Task: estimate the r2SCAN+rVV10 result for KLu(C2O4)2·4H2O in I41/a.
Answer: elastic stiffness C16 3.7 GPa

Task: estimate the r2SCAN result for Rb4H4Te2O10·10H2O in P-1, triclinic.
Answer: elastic stiffness C44 10.4 GPa, elastic stiffness C55 15.6 GPa, elastic stiffness C66 9.7 GPa, elastic stiffness C14 0.2 GPa, elastic stiffness C15 2.1 GPa and elastic stiffness C16 -0.3 GPa

Task: estimate the r2SCAN result for ZnCuPtNb in F-43m, cubic.
Answer: elastic stiffness C11 199 GPa, elastic stiffness C12 192 GPa and elastic stiffness C44 84.9 GPa

Task: estimate the r2SCAN+U result for MoYCa2O6 in C2/m, monoclinic.
Answer: elastic stiffness C11 250 GPa, elastic stiffness C12 78.9 GPa, elastic stiffness C13 114 GPa, elastic stiffness C22 245 GPa, elastic stiffness C23 111 GPa and elastic stiffness C33 255 GPa

Task: estimate the r2SCAN result for BaSb2B2O7 in R32, rhombohedral.
Answer: elastic stiffness C11 184 GPa, elastic stiffness C12 70.4 GPa, elastic stiffness C13 47.5 GPa, elastic stiffness C33 94.5 GPa, elastic stiffness C44 22.4 GPa and elastic stiffness C14 6.1 GPa

Q: What does r2SCAN give for Ba4LiSb3O12 in Im-3m, cubic?
A: The elastic stiffness C11 is 208 GPa, the elastic stiffness C12 is 73.8 GPa and the elastic stiffness C44 is 88.8 GPa.

Task: estimate the r2SCAN+rVV10 result for C16H26Co2O4P2 in P-1.
Answer: elastic stiffness C44 6.4 GPa, elastic stiffness C55 6.9 GPa, elastic stiffness C66 6.4 GPa, elastic stiffness C14 -0.8 GPa, elastic stiffness C15 1.4 GPa and elastic stiffness C16 -0.8 GPa

Q: What does r2SCAN give for PdRh2Hf3 in P4/mmm, tetragonal?
A: The elastic stiffness C11 is 190 GPa, the elastic stiffness C12 is 184 GPa, the elastic stiffness C13 is 161 GPa, the elastic stiffness C33 is 223 GPa, the elastic stiffness C44 is 52.0 GPa and the elastic stiffness C66 is 50.9 GPa.